First-principles data

Formula & System & Functional & Remark & Mean length of its Si-O bonds to the surface (before the kick) [Å] & Si-O bond length within the group (before the kick) [Å] & O-H bond length within the group (before the kick) [Å] & Total Bader charge of the group (before the kick) [e] & Bader charge of the kicked Si (before the kick) [e] & Mean Bader charge of the O bonded to it (before the kick) [e] \\
\hline
amorphous SiO$_2$ bearing OH, in a rearranged configuration & recoil ejection of Si(OH) from the surface, outward momentum normal to the surface imparted to the entire Si(OH) moiety, attached via 3 Si–O bonds with its Si lying 1.69 Å beneath the topmost atom, 1.45 nm² simulation cell, 0 K & r²SCAN & a learned potential made the glass & 1.63 & 1.62 & 0.96 & 2.43 & 3.22 & -1.61 \\